First-principles data

Crystal; Space group; System; Theory; Remark; Substitutional energy [eV]
tetragonal FeBi2; I4/mcm; Cd-on-Bi substitution (Cd(Bi)), substituted fraction x = 1/16; SevenNet-0 (machine-learned potential); -; -0.2
B2 VRu; Pm-3m; Pb-on-Ru substitution (Pb(Ru)), substituted fraction x = 1/16; SevenNet-0 (machine-learned potential); -; 2.1
orthorhombic ScCuGa2; Cmcm; Au-on-Cu substitution (Au(Cu)), substituted fraction x = 1/8; hybrid DFT (HSE06); doubtful: it includes the strain energy of another functional's geometry; -0.5
B20 nickel monosilicide; P2_13; Co-on-Ni substitution (Co(Ni)), substituted fraction x = 1/16; SevenNet-0 (machine-learned potential); -; -0.4
rhombohedral Ca4IrO6; R-3c; S-on-O substitution (S(O)), substituted fraction x = 1/24; hybrid DFT (HSE06); doubtful: it includes the strain energy of another functional's geometry; 2.5
gamma-MoC; P-6m2; P substituting for C, 1 in 18; PET-OMat-S (machine-learned potential); -; 0.9
rhombohedral HfNbTi3C5; R3m; W-on-Ti substitution (W(Ti)) (site 3 of 3), substituted fraction x = 1/12; DFT (r2SCAN); -; 1.8
hexagonal NbMo3S2Se6; P-6m2; I-on-Se substitution (I(Se)) (site 3 of 3), substituted fraction x = 1/18; rVV10; -; 1.2
trigonal Cd4Hg2SeTe5; P3m1; P-on-Te substitution (P(Te)) (site 5 of 5), substituted fraction x = 1/15; DFT (r2SCAN); -; 1.2
orthorhombic LaScCu4; Cmmm; Fe-on-Cu substitution (Fe(Cu)), substituted fraction x = 1/16; hybrid DFT (HSE06); -; 0.8
orthorhombic YSc6GaN8; Pmm2; P-on-N substitution (P(N)) (site 4 of 8), substituted fraction x = 1/16; DFT (PBEsol); -; 3.4
trigonal Mg4Pd2Ag3; P-3m1; Cd-on-Mg substitution (Cd(Mg)) (next to 7 Ag, 4 Mg and 3 Pd), substituted fraction x = 1/16; r²SCAN+SOC; doubtful: it includes the strain energy of another functional's geometry; 0.3
YMn2B2; I4/mmm; C substituting for B, 1 in 10; MACE-MPA-0 (machine-learned potential); -; -0.1
hexagonal CaCo6As4; P-6m2; Rh-on-Co substitution (Rh(Co)) (11-fold site), substituted fraction x = 1/18; DFT (PBEsol); -; -0.3
A15 trimolybdenum silicide; -; Sb-on-Si substitution (Sb(Si)), substituted fraction x = 1/8; hybrid DFT (HSE06); doubtful: it includes the strain energy of another functional's geometry; 1.9
tetragonal AgHg2InTe4; I-42m; I-on-Te substitution (I(Te)), substituted fraction x = 1/16; GAM; doubtful: it includes the strain energy of another functional's geometry; -0.4
rhombohedral Mg4Pt3; R-3m; Au-on-Pt substitution (Au(Pt)) (14-fold site), substituted fraction x = 1/12; hybrid DFT (HSE06); -; 0.7
orthorhombic Tl4Br3At; Cmmm; Cd-on-Tl substitution (Cd(Tl)) (next to 2 At and 4 Br), substituted fraction x = 1/16; DFT (PBEsol); -; 1.3
Heusler MnCo2Ge; -; Zn-on-Mn substitution (Zn(Mn)), substituted fraction x = 1/8; DFT (LDA); -; 0.0
La8P3NS3; R-3m; Se substituting for P, 1 in 6; r²SCAN+SOC; doubtful: it includes the strain energy of another functional's geometry; -0.8
hexagonal ordered W0.75Mo0.25Se2; P-6m2; Te-on-Se substitution (Te(Se)) (site 4 of 4), substituted fraction x = 1/24; rMS-RPBEl; doubtful: it includes the strain energy of another functional's geometry; 0.6
TiCu2Al; Fm-3m; Hf substituting for Ti, 1 in 8; hybrid DFT (HSE06); -; -0.1
triclinic Ba2LaRuO6; P-1; Si-on-Ru substitution (Si(Ru)), substituted fraction x = 1/4; hybrid DFT (HSE06); not the ground state; -2.4
trigonal AgAlS2 (silver aluminum sulfide); P3m1; Hf-on-Ag substitution (Hf(Ag)), substituted fraction x = 1/9; hybrid DFT (HSE06); doubtful: it includes the strain energy of another functional's geometry; 1.1
tetragonal TiCo2Pt; P4_2/mmc; Sc-on-Ti substitution (Sc(Ti)), substituted fraction x = 1/8; PET-OMat-S (machine-learned potential); -; 0.4
Chevrel-phase Mo3S4; -; Br-on-S substitution (Br(S)) (3-fold site), substituted fraction x = 1/16; hybrid DFT (HSE06); doubtful: it includes the strain energy of another functional's geometry; -0.1
monoclinic BeP2 (beryllium diphosphide); C2/c; Cl-on-Be substitution (Cl(Be)) (site 2 of 2), substituted fraction x = 1/8; vdW-DF3-opt1; doubtful: it includes the strain energy of another functional's geometry; 2.7
monoclinic Ga3Al5N7As; Cm; Mg-on-Ga substitution (Mg(Ga)) (site 1 of 3), substituted fraction x = 1/6; DFT (PBEsol); -; -0.7
TiS2; I41/amd; C substituting for S, 1 in 16; DFT (PBEsol); -; 4.7
hexagonal Nb4WC2N3; P-6m2; Bi-on-W substitution (Bi(W)), substituted fraction x = 1/4; DFT (r2SCAN); -; 6.5
CoNi2Zn; I4/mmm; Ir substituting for Co, 1 in 8; r²SCAN+rVV10; -; 0.1
delafossite copper aluminum oxide; R-3m; Ga-on-Cu substitution (Ga(Cu)), substituted fraction x = 1/7; r²SCAN+D3(BJ)-ATM; -; 0.5